First-principles data

Within r2SCAN meta-GGA, an O atom (bonded to 2 Ga and 2 Zn; 3.86 Å from the defect) at interstitial H (charge -1; as H on metal; nearest metals Zn at 1.6 Å, Zn at 1.8 Å, In at 2.7 Å, Zn at 3.2 Å and Zn at 3.6 Å) in amorphous InGaZnO<sub>4</sub> quenched at 270 K/ps (remark: not checked against measurements; a learned potential made the glass; the structure isn't a minimum in HSE06; usually not the lowest form at this charge; without the cell's charged background, about 0.2 eV higher per unit of positive charge; with the core hole its sign may differ) is found to have an O 1s BE shift (initial state only) vs. mean O BE of the defect-free film of -0.02 eV and an initial-state O 1s core-level shift (CLS) from the same atom's binding energy in the pristine structure of -0.06 eV.

Within r2SCAN meta-GGA, an O atom (bonded to 1 In, 1 Ga and 1 Zn; 3.25 Å from the defect) at interstitial H (charge +1; as a hydroxyl; nearest metals Ga at 2.4 Å, Zn at 2.5 Å, Zn at 2.6 Å, Zn at 3.1 Å and Ga at 3.2 Å) in amorphous In-Ga-Zn oxide (In:Ga:Zn = 5:1:3) (remark: not checked against measurements; a learned potential made the glass; includes a lasting rearrangement of the glass; without the cell's charged background, about 0.2 eV higher per unit of positive charge; with the core hole its sign may differ) is found to have an O 1s BE shift (initial state only) vs. mean O BE of the defect-free film of -0.52 eV and an initial-state O 1s core-level shift (CLS) from the same atom's binding energy in the pristine structure of 0.12 eV.

Within r2SCAN meta-GGA, an O atom (bonded to 1 In and 2 Zn; to 2 In and 2 Zn without the defect; 3.20 Å from the defect) at an O vacancy (charge 0; the missing O was bonded to 1 In and 2 Zn; nearest metals In at 1.8 Å, Zn at 1.8 Å, Zn at 2.2 Å, Zn at 2.8 Å and In at 3.4 Å) in a-In–Ga–Zn–O with cation ratio In:Ga:Zn = 1:1:2 (remark: not checked against measurements; a learned potential made the glass; with the core hole its sign may differ) is found to have an O 1s BE shift (initial state only) vs. mean O BE of the defect-free film of -0.21 eV and an initial-state O 1s core-level shift (CLS) from the same atom's binding energy in the pristine structure of -0.24 eV.

Within r2SCAN meta-GGA, an O atom (bonded to 1 Ga and 2 Zn; 2.56 Å from the defect) at interstitial H (charge +1; as a hydroxyl; nearest metals Zn at 2.3 Å, Zn at 2.5 Å, Zn at 2.5 Å, In at 2.6 Å and Ga at 2.7 Å) in a-In–Ga–Zn–O with cation ratio In:Ga:Zn = 1:1:4 (remark: not checked against measurements; a learned potential made the glass; without the cell's charged background, about 0.2 eV higher per unit of positive charge; with the core hole its sign may differ) is found to have an O 1s BE shift (initial state only) vs. mean O BE of the defect-free film of 0.23 eV and an initial-state O 1s core-level shift (CLS) from the same atom's binding energy in the pristine structure of -0.01 eV.

An O atom (bonded to 2 In, 1 Ga and 1 Zn; to 3 In and 1 Zn without the defect; 1.82 Å from the defect) at an O vacancy (charge +2; the missing O was bonded to 3 In and 1 Ga; nearest metals Ga at 2.1 Å, In at 2.5 Å, In at 2.5 Å, In at 2.6 Å and Zn at 2.8 Å) in a-In–Ga–Zn–O with cation ratio In:Ga:Zn = 4:1:1 was studied in r2SCAN meta-GGA (remark: not checked against measurements; a learned potential made the glass; without the cell's charged background, about 0.2 eV higher per unit of positive charge; with the core hole its sign may differ), where its O 1s BE shift (initial state only) vs. mean O BE of the defect-free film equals 0.43 eV and its initial-state O 1s core-level shift (CLS) from the same atom's binding energy in the pristine structure equals 0.53 eV.

Within r2SCAN meta-GGA, an O atom (bonded to 4 In; 2.78 Å from the defect) at an O vacancy holding one H (charge +1; as H on metal; the missing O was bonded to 3 In; nearest metals In at 1.9 Å, In at 2.0 Å, In at 2.9 Å, In at 3.6 Å and In at 3.7 Å) in amorphous In2O3 (remark: not checked against measurements; a learned potential made the glass; without the cell's charged background, about 0.2 eV higher per unit of positive charge; with the core hole its sign may differ) is found to have an O 1s BE shift (initial state only) vs. mean O BE of the defect-free film of 0.13 eV and an initial-state O 1s core-level shift (CLS) from the same atom's binding energy in the pristine structure of 0.06 eV.

Within r2SCAN meta-GGA, an O atom (bonded to 3 Ga and 1 Zn; 2.62 Å from the defect) at interstitial H (charge -1; as H on metal; nearest metals Ga at 1.7 Å, Ga at 2.0 Å, Ga at 2.2 Å, Ga at 2.7 Å and Ga at 2.9 Å) in amorphous GaZnO_x (Ga/Zn = 5/1) (remark: not checked against measurements; a learned potential made the glass; usually not the lowest form at this charge; without the cell's charged background, about 0.2 eV higher per unit of positive charge; with the core hole its sign may differ) is found to have an O 1s BE shift (initial state only) vs. mean O BE of the defect-free film of 0.36 eV and an initial-state O 1s core-level shift (CLS) from the same atom's binding energy in the pristine structure of -0.07 eV.

Within r2SCAN meta-GGA, an O atom (bonded to 2 In and 1 Ga; 3.21 Å from the defect) at an O vacancy (charge +2; the missing O was bonded to 3 In and 1 Ga; nearest metals In at 2.4 Å, In at 2.4 Å, In at 2.7 Å, Ga at 3.0 Å and Ga at 3.5 Å) in amorphous InGaO_x (In/Ga = 3/1) (remark: not checked against measurements; a learned potential made the glass; includes a lasting rearrangement of the glass; without the cell's charged background, about 0.2 eV higher per unit of positive charge; with the core hole its sign may differ) is found to have an O 1s BE shift (initial state only) vs. mean O BE of the defect-free film of -0.03 eV and an initial-state O 1s core-level shift (CLS) from the same atom's binding energy in the pristine structure of 0.14 eV.